{"compound": "InGaZnO4 quenched into the amorphous state at 270 K ps⁻¹", "system": "O atom (bonded to 2 In and 2 Zn; 2.57 Å from the defect) at interstitial H (charge -1; as H on metal; nearest metals Zn at 1.7 Å, In at 1.8 Å, Ga at 2.5 Å, Zn at 3.3 Å and Zn at 3.3 Å)", "method": "r2SCAN", "remark": "such values missed their lab check; a learned potential made the glass; usually not the lowest form at this charge", "nuclear quadrupole coupling constant C_Q of ¹⁷O [MHz]": -1.34, "electric field gradient asymmetry parameter": 0.89}
{"compound": "In2O3 in the amorphous phase", "system": "O atom (bonded to 3 In; 1.80 Å from the defect) at interstitial H (charge +1; as a hydroxyl; nearest metals In at 2.6 Å, In at 2.6 Å, In at 2.9 Å, In at 3.0 Å and In at 3.2 Å)", "method": "HSE06 on r²SCAN geometries", "remark": "such values missed their lab check; a learned potential made the glass; the sign means little, as η is near 1", "nuclear quadrupole coupling constant C_Q of ¹⁷O [MHz]": 2.65}
{"compound": "amorphous oxide with a metal composition of In:Ga:Zn = 2:1:2", "system": "O atom (bonded to 3 In and 1 Zn; 2.94 Å from the defect) at interstitial H (charge -1; as a hydroxyl; nearest metals In at 2.6 Å, Zn at 2.7 Å, In at 2.7 Å, In at 2.7 Å and In at 2.8 Å)", "method": "HSE06 on r²SCAN geometries", "remark": "such values missed their lab check; a learned potential made the glass; it may ionize in a larger cell; metals trap two of the electrons, and in HSE06 such forms are almost never as stable as charge +1; includes a lasting rearrangement of the glass", "nuclear quadrupole coupling constant C_Q of ¹⁷O [MHz]": 2.24}